Simulation summary

Mn2Fe3, (100)-oriented film, slab thickness ca. 10 Å, Miller indices {211} referred to the underlying cubic lattice by LDA => work function 4.74 eV